Simulation summary

Crystal & Space group & Functional & E$_{f}$ [eV atom⁻¹] \\
\hline
BaAl$_{2}$TiO$_{6}$ & P2$_{1}$/m, #11 & MACE-MPA-0 (machine-learned potential) & -2.9 \\